DFT results

Crystal & Symmetry & Method & Shear modulus [GPa] & Young's modulus [GPa] \\
\hline
Al$_4$NiCa & Cmcm & r2SCAN & 57 & 139 \\
Ti$_5$Te$_8$ & C2/m & r2SCAN & 33 & 80 \\
IrSr$_2$O$_4$ & I4/mmm & r2SCAN & 68 & 177 \\
Pd$_5$ZrGe & P4/mmm & r2SCAN & 63 & 169 \\